TiO2 (I41/amd), (110) surface, anatase structure, 16.0 Å slab, relaxed in the 1×1 cell, cut between atomic planes 1.34 Å apart, with Ti and O outermost on both sides, for the O atom 0.04 Å below the outermost atom | r2SCAN (remark: may depend on the slab's thickness; the clean faces are a reconstruction, which may need heat to form) | z − z_bulk (z along the outward surface normal): -0.16 angstrom | lateral atomic relaxation from the bulk-truncated position: 1.39 angstrom | Bader charge: -1.02 e | shortest O-Ti interatomic distance: 1.799 angstrom
trigonal HfS2 (hafnium disulfide) (P-3m1, no. 164), (10-10) surface plane, 1T polytype, 15.7 Å slab, relaxed in the 1×1 cell, cut between atomic planes 1.05 Å apart, with S outermost on both sides, for the S atom 2.21 Å below the outermost atom | r²SCAN+rVV10 (remark: may depend on the slab's thickness) | z − z_bulk (z along the outward surface normal): 0.06 angstrom | lateral atomic relaxation from the bulk-truncated position: 0.13 angstrom | Bader charge: -1.12 e | shortest S-Hf interatomic distance: 2.496 angstrom
Ir (Fm-3m), step along [1-12] on the (110) surface, unreconstructed, one layer high, from the vicinal (11 9 -1) surface with terraces 11.1 Å wide, for the Ir atom with 8 neighbours within 3.25 Å | PBEsol | displacement u⊥ from the bulk lattice site (normal to the vicinal plane, positive outwards): -0.09 angstrom | average bond length change relative to bulk: -1.7 % | occupied d-band center relative to the Fermi level: -3.13 eV
cubic TiN (titanium nitride) (Fm-3m, no. 225), open step along [11-2] on the Ti-terminated (111) surface, unreconstructed single-layer step on vicinal (243), 8.9 Å terraces, second-lowest-energy edge termination (PBEsol, mid-range μ), least-coordinated atom Ti with CN 2, stoichiometric, Ti site with 4 neighbours within 2.53 Å | PBEsol | displacement u⊥ from the bulk lattice site (normal to the vicinal plane, positive outwards): -0.12 angstrom | average bond length change relative to bulk: -2.6 % | occupied d-band center relative to the Fermi level: -2.91 eV
cubic CoAl (cobalt aluminide) (Pm-3m, no. 221), (110) surface plane, bulk cleaved between layers separated by 1.99 Å, 16.0 Å slab with Co and Al in each outermost layer, after relaxation in the 1×1 cell, Al lying 2.08 Å inward of the outermost atom | r2SCAN | z − z_bulk (z along the outward surface normal): 0.01 angstrom | lateral atomic relaxation from the bulk-truncated position: 0.00 angstrom | Bader charge: 2.04 e | shortest Al-Co interatomic distance: 2.365 angstrom
cubic AlP (aluminum phosphide) (F-43m, no. 216), (111) surface plane, slab thickness 19.0 Å, surface cell 1×1, ions relaxed, plane spacing d = 2.37 Å at the cut, as-cut terminations Al and P, Al side, P atom at depth 0.69 Å (outermost atom at 0) | r2SCAN (remark: may depend on the slab's thickness) | z − z_bulk (z along the outward surface normal): 0.02 angstrom | lateral atomic relaxation from the bulk-truncated position: 0.00 angstrom | Bader charge: -2.17 e | shortest P-Al interatomic distance: 2.339 angstrom | magnetic moment on the atom: 0.00 μB
Al (Fm-3m), kink in the B step (close-packed, with a triangular microfacet) on the (111) surface, unreconstructed, from the vicinal (17 19 9) surface with kinks 12.8 Å apart and terraces 8.2 Å wide, for the Al atom with 8 neighbours within 3.41 Å | PBEsol | displacement u⊥ from the bulk lattice site (normal to the vicinal plane, positive outwards): -0.01 angstrom | average bond length change relative to bulk: -0.1 %
NiSi2 (nickel disilicide), open [11-2] step on the (111) surface, structure: fluorite (C1), reconstruction: none, terrace termination: full Si-Ni-Si layer, step height: one layer, vicinal surface: (375), terrace width: 9.5 Å, edge termination: third lowest in PBEsol energy at mid-range μ, least coordinated atom: Ni (CN 4), Si deficiency relative to bulk and terraces: 1 per period, reported site: Ni (CN 4, cutoff 2.80 Å) | PBEsol | displacement u⊥ from the bulk lattice site (normal to the vicinal plane, positive outwards): -0.19 angstrom | average bond length change relative to bulk: -4.8 % | occupied d-band center relative to the Fermi level: -2.29 eV
hexagonal MoP (molybdenum phosphide) (P-6m2, no. 187), (11-20) surface plane, structure type: WC, slab: 16.2 Å, cell: 1×1 (relaxed), plane spacing at cut: 1.62 Å, termination: Mo + P on both sides, site: P, depth below outermost atom: 1.76 Å | r2SCAN (remark: r2SCAN probably overstates the clean faces' magnetism; may depend on the slab's thickness) | z − z_bulk (z along the outward surface normal): 0.01 angstrom | lateral atomic relaxation from the bulk-truncated position: 0.03 angstrom | Bader charge: -0.82 e | shortest P-Mo interatomic distance: 2.397 angstrom | magnetic moment on the atom: 0.02 μB
cubic CuBe (111) surface (Pm-3m, no. 221), Cu atom 0.62 Å below the topmost atom on the Be-terminated side of a relaxed 15.4 Å thick (1×1) slab, other side Cu-terminated, cleaved between planes 0.77 Å apart | r2SCAN | z − z_bulk (z along the outward surface normal): -0.09 angstrom | lateral atomic relaxation from the bulk-truncated position: 0.00 angstrom | Bader charge: -2.28 e | shortest Cu-Be interatomic distance: 2.226 angstrom
hexagonal Hf (hafnium) (P63/mmc, no. 194), (10-10) surface plane, outermost Hf atom of a relaxed 1×1 slab, thickness 16.6 Å, interlayer spacing 1.84 Å at the cleavage plane | r2SCAN (remark: r2SCAN probably overstates the clean faces' magnetism) | z − z_bulk (z along the outward surface normal): -0.10 angstrom | lateral atomic relaxation from the bulk-truncated position: 0.00 angstrom | Bader charge: -0.16 e | shortest Hf-Hf interatomic distance: 3.107 angstrom | magnetic moment on the atom: 0.26 μB
cubic CdS (cadmium sulfide) (F-43m, no. 216), (110) surface plane, 18.7 Å thick slab, relaxed (1×1) surface cell, cleaved between planes 2.08 Å apart, both surfaces terminated by Cd and S, Cd atom 2.12 Å below the topmost atom | r2SCAN | z − z_bulk (z along the outward surface normal): 0.10 angstrom | lateral atomic relaxation from the bulk-truncated position: 0.00 angstrom | Bader charge: 0.90 e | shortest Cd-S interatomic distance: 2.52 angstrom